Computed values

Within r2SCAN, K2Ba3Nb2Re2O13 (space group Amm2) is found to have a magnetic moment of 0.00 μB per atom.
the lanthanum palladium germanide La3Pd3Ge (space group Imm2) was studied in r2SCAN, where its magnetic moment equals 0.00 μB per atom.
the zinc niobium telluride ZnNb2Te4 (space group F-43m) was studied in r2SCAN+rVV10 (remark: the magnetic order is undecided), where its magnetic moment equals 0.29 μB per atom.
Within r2SCAN+rVV10, titanium triselenide (space group P2_1/m) is found to have a magnetic moment of 0.00 μB per atom.
the aluminum vanadium oxide Al2VO4 (space group Pmmn) was studied in r2SCAN+U, where its magnetic moment equals 0.00 μB per atom.
spinel dimagnesium silicate was studied in r2SCAN, where its magnetic moment equals 0.00 μB per atom.
Within r2SCAN+U, the zinc vanadium oxide Zn3VO5 (space group P-1) is found to have a magnetic moment of 0.00 μB per atom.
Within r2SCAN+U, the zinc nickel oxide ZnNi3O4 (space group R3m) is found to have a magnetic moment of 0.00 μB per atom.